First-principles data

HSE06-D3(BJ)//r2SCAN+rVV10 run on Si(111) terminated with one F per outermost Si atom, etch step ClF3(g) → ClF (near the surface, with no covalent bond to it) + 2 F (together on the site's own Si), with the surface's Si-Si (the named bond) parted (the first reaction of ClF3 near the Si-Si back bond of (*Si)3SiF), cell area 1.15 nm² (remark: r2SCAN+rVV10 missed its lab check on barriers; a structure isn't fully relaxed; another bond may react more easily) finished: ΔE‡ relative to the adsorbed state = 0.37 eV, transition state energy with respect to the separated reactants = 0.22 eV, E_a,overall (largest rise from any state to a later one) = 0.37 eV
RPBE//r2SCAN+rVV10 run on α-quartz SiO2(10-10) with 7.6 vicinal silanols per nm², etch step (*O)3Si(OH) + HCl(g) → (*O)3SiCl + H2O(g) (HCl replacing OH), in-plane cell area of 1.31 nm² (remark: r2SCAN+rVV10 missed its lab check on barriers) finished: intrinsic activation barrier (referenced to the adsorbed reactants) = 1.79 eV, TS energy relative to isolated reactants = 1.75 eV, reverse barrier from the adsorbed products = 1.28 eV
r2SCAN on r2SCAN+rVV10 geometries run on Al2O3 in the amorphous state, reaction Al-O + CH3OH → Al-OCH3 + H-O of one molecule with one Al-O bond, bond with min. E_TS among those tested (remark: barely checked against measurements; a learned potential made the glass; probably about 0.2 eV too low, to judge by coupled cluster on molecules; the search is unsure in glasses with a metal; the molecule may have easier ways to react; the attacked bond doesn't fully break; a higher saddle may lie on the way) finished: activation energy relative to the molecule's lowest-energy state next to the bond = 0.04 eV
HSE06-D3(BJ)//r2SCAN+rVV10 with a ωB97M-V cluster correction run on Ge(001)-(2×1) with all other surface sites capped by H, reaction Ge2H6(g) → Ge2H5* + H* (dissociative adsorption) at the two atoms of one dimer (bare Ge and bare Ge), surface supercell of 2.56 nm² (remark: r2SCAN+rVV10 missed its lab check on barriers) finished: transition-state energy relative to the adsorbed state = 0.79 eV, E_TS relative to separated reactants = 0.12 eV, reverse activation energy = 2.30 eV, E_a,overall (largest energy increase from any state to a later one) = 0.79 eV
rev-vdW-DF2//r2SCAN+rVV10 run on a-Si3N4 surface bearing 4.3 NH2 groups and 4.3 NH groups per nm², reaction C4H7O2* + H* → nPrCOOH at a full inhibitor layer of butanoic acid (bound by nPrCOOH + NH2* → C4H7O2* + NH3; 4.3 per nm²), supercell area of 1.16 nm² (remark: r2SCAN+rVV10 missed its lab check on layers' densities and losses; a higher saddle may lie on the way; its edge-sharing tetrahedra may be unusually reactive; one patch of a glass that a learned potential made; the slab has a lower form) finished: energy barrier = 2.60 eV
HSE06-D3(BJ)//r2SCAN+rVV10 with a ωB97M-V cluster correction run on Si0.5Ge0.5(100)-(2×1), with one Cl on each dimer atom, etch step (*GeCl)(*Si)2SiCl + HCl(g) → (*Si)2SiCl2 + *GeHCl (HCl breaking the Si-Ge dimer bond), at the Si that starts bonded to Cl at 2.05, Si at 2.34, Si at 2.36 and Ge at 2.47 Å, whose 2.47 Å bond breaks, 1.22 nm² cell (remark: r2SCAN+rVV10 missed its lab check on barriers; one random arrangement of the alloy) finished: intrinsic activation barrier (referenced to the adsorbed reactants) = 1.89 eV, TS energy relative to isolated reactants = 1.73 eV, reverse activation energy = 1.89 eV, overall activation barrier ΔE‡ (largest uphill difference between any state and a subsequent one) = 1.89 eV
rev-vdW-DF2//r2SCAN+rVV10 run on pristine GaN(10-10), etch step Br2(g) → Br (on 1 Ga) + Br (on 1 N) (Br2 breaking its Br-Br bond), in-plane cell area of 0.99 nm² (remark: not checked against measurements; a lower path may exist) finished: intrinsic activation barrier (referenced to the adsorbed reactants) = 0.08 eV, TS energy relative to isolated reactants = -1.21 eV, reverse activation energy = 0.67 eV
r2SCAN+rVV10 run on model native oxide of Cu: Cu2O(100), bridging OH coverage 5.6 per nm², reaction C2H3O2* + H2 → AcOH + H* at a full inhibitor layer of acetic acid (bound by AcOH + OH* → C2H3O2* + H2O; 5.6 per nm²), supercell area of 1.43 nm² (remark: this method missed its lab check on layers' densities and losses; a lower path may exist; the reference surface relaxed to a lower form) finished: ΔE‡ (from the adsorbed state) = 0.74 eV, E_TS relative to the separated reactants = 0.69 eV
rev-vdW-DF2//r2SCAN+rVV10 run on clean (110) face of GaAs, reaction AsH3(g) → AsH2* + H* (dissociative adsorption; AsH2 goes to the Ga atom and H to the As atom) at two bonded surface atoms (bare Ga and bare As), surface supercell of 1.35 nm² (remark: r2SCAN+rVV10 missed its lab check on barriers) finished: transition-state energy relative to the adsorbed state = 1.16 eV, E_TS relative to separated reactants = 0.66 eV, reverse activation energy = 1.22 eV
optB88-vdW//r2SCAN+rVV10 run on clean TiN(100) surface, reaction Ru(tmm)(CO)3 → Ru(tmm)(CO)2* + CO* (Ru(tmm)(CO)3 = tricarbonyl(trimethylenemethane)ruthenium) at a full inhibitor layer of CF3COOH (bound by CF3COOH → C2O2F3* + ½ H2; 5.6 per nm²), less one molecule per cell,, supercell area of 1.78 nm² (remark: not checked against measurements; from a constrained structure, not a true saddle; its electronic state is in doubt) finished: ΔE‡ (from the adsorbed state) = 1.15 eV
RPBE//r2SCAN+rVV10 run on clean 2×1-reconstructed Si(001) surface with one Sn impurity just beneath the reaction site, reaction GeH4(g) → GeH3* + H* (dissociative adsorption) at the two atoms of one dimer (bare Si and bare Si), surface supercell of 2.36 nm² (remark: r2SCAN+rVV10 missed its lab check on barriers) finished: transition-state energy relative to the adsorbed state = 0.37 eV, E_TS relative to separated reactants = 0.35 eV, reverse activation energy = 2.12 eV
RPBE//r2SCAN+rVV10 run on H-covered 4H-SiC(0001) with bilayer steps, reaction SiCl2(g) + H* → SiHCl2* (insertion in a surface bond) at a surface C atom at a step's edge, 2.62 nm² cell (remark: not checked against measurements) finished: transition-state energy relative to the adsorbed state = 2.27 eV, E_TS relative to separated reactants = 2.47 eV, reverse activation energy = 2.64 eV, E_a,overall (largest energy increase from any state to a later one) = 2.47 eV
optB88-vdW//r2SCAN+rVV10 run on bare Pt(111) surface, reaction MoOF4 → MoF4* + O*, supercell area of 1.07 nm² (remark: r2SCAN+rVV10 missed its lab check on barriers; its electronic state is in doubt) finished: ΔE‡ (from the adsorbed state) = 1.43 eV, E_TS relative to the separated reactants = 0.90 eV
ωB97M-V//r2SCAN+rVV10 run on AlN(10-10), outermost Al atoms each bonded to one NH2, outermost N atoms each bonded to one H, reaction N-AlEt2* + N2H4 → N-AlEt(NHNH2)* + C2H6 (co-reactant's ligand exchange; following N-H* + AlEt3 → N-AlEt2* + C2H6; the grafted Al is bonded to one N and one NH2 of the surface), surface supercell of 0.93 nm² (remark: r2SCAN+rVV10 missed its lab check on barriers) finished: transition-state energy relative to the adsorbed state = 1.65 eV, E_TS relative to separated reactants = 1.12 eV, reverse barrier from the adsorbed products = 2.18 eV
optB88-vdW//r2SCAN+rVV10 run on Co(0001) with 1 ML of H in fcc hollow sites, reaction aniline → NHPh* + H* (by N-H scission), supercell area of 0.84 nm² (remark: r2SCAN+rVV10 missed its lab check on barriers) finished: ΔE‡ (from the adsorbed state) = 2.17 eV, E_TS relative to the separated reactants = 1.40 eV
rev-vdW-DF2//r2SCAN+rVV10 run on W(110) with a terrace F density of 0.9 per nm², etch step *WF3 + *F → WF4(g) (the W is an adatom, and takes F from the terrace), cell area 1.13 nm² (remark: not checked against measurements) finished: reaction barrier = 0.97 eV, reverse barrier from the adsorbed products = 0.68 eV
r2SCAN+rVV10 run on fluorinated monoclinic ZrO2(-111), with 18.0 F per nm², etch step *ZrF5 + HCl(g) → *ZrF5-Cl + H (on 1 O) (HCl splitting its H-Cl bond), in-plane cell area of 1.33 nm² (remark: not checked against measurements; a lower path may exist; a surface atom is also pulled from its site; the surface is metastable, as it has a lower form) finished: intrinsic activation barrier (referenced to the adsorbed reactants) = 1.53 eV, TS energy relative to isolated reactants = 1.15 eV, overall activation barrier ΔE‡ (largest uphill difference between any state and a subsequent one) = 1.53 eV
r2SCAN on r2SCAN+rVV10 geometries run on organosilicate glass (SiCOH) with two methyl groups to three Si (modelled as Si27C18O45H54), reaction Si-O + NH3 → Si-NH2 + H-O of one molecule with one Si-O bond, at the bond with the lowest transition state found (remark: barely checked against measurements; the glass is a bond-switching model; probably about 0.2 eV too low, to judge by coupled cluster on molecules) finished: activation energy relative to the molecule's lowest-energy state next to the bond = 1.34 eV
rev-vdW-DF2//r2SCAN+rVV10 run on hydroxylated MgO(111) with a bridging OH surface density of 13.1 per nm², reaction OH* + aniline → NHPh* + H2O (surface group's replacement), surface supercell of 0.91 nm² (remark: not checked against measurements; a lower path may exist; the product isn't quite the equation's) finished: transition-state energy relative to the adsorbed state = 2.43 eV, E_TS relative to separated reactants = 1.93 eV, reverse barrier from the adsorbed products = 0.18 eV
r2SCAN+rVV10 run on hexagonal wurtzite ZnO(0001) surface hydroxylated with 5.6 bridge-bonded OH per nm², reaction O-H* + WF6 → O-WF5* + HF (first ligand exchange), surface supercell of 1.08 nm² (remark: this method missed its lab check on barriers; a higher saddle may lie on the way; a more strongly bound state lies off this path; other bonds change too; the polar slab has an unscreened field) finished: transition-state energy relative to the adsorbed state = 1.59 eV